Simulation summary

crystal, space group, system, theory, result
CrRh2Te4, No. 12, under biaxial strain of -3% in the (100) plane, hybrid DFT (HSE06), calculated electronic band gap 0.0 eV
Cs2LiYI6, Fm-3m, +1% uniaxial strain along [110], MACE-MPA-0 (machine-learned potential), strain energy 0.186 meV per atom; uniaxial stress (tension positive) 0.132 GPa
FeTlO3, No. 148, strained +2.25% in shear between [1-100] and [11-20], hybrid DFT (HSE06), magnetic moment 0.0 μB/atom
Be2Zn3Se3Te2, No. 8, -, PET-OMAD-S+D3(BJ) (machine-learned potential), B0 65 GPa
Mo2WIn3O12, No. 12, lattice fixed to that of Mo2WAl3O12, DFT (PBEsol), DOS near EF (about ±0.4 eV) 0.229 states/eV per atom
C4H6N4O3Se2, P-1, on the lattice of C4H6N4O3S2, rVV10, calculated electronic band gap 2.8 eV
SbH4Br, No. 129, -, r2SCAN+D3(BJ), atomic volume 15 A^3/atom
Nb3Fe2Au, P4/mmm, -, DFT (r2SCAN), magnetic moment 0.4 μB/atom
2H-VS2, P63/mmc, +2.4% shear strain between [1-100] and [0001], rev-vdW-DF2, average distance from each atom to its closest neighbor 2.348 Å; shortest S–neighbor distance in the first coordination shell 2.347 Å; largest S–ligand distance in the first coordination shell 2.353 Å
MgMnCu4Zn2, No. 123, under biaxial strain of +3% in the (100) plane, optPBE-vdW, magnetic moment 0.0 μB/atom
MgZnO2, No. 156, -, rigid-ion Morse (force field), atomic volume 12 A^3/atom
Nb5Pb, No. 65, strained +2.4% in shear between [001] and [100], WC, DOS near EF (about ±0.2 eV) 0.871 states/eV per atom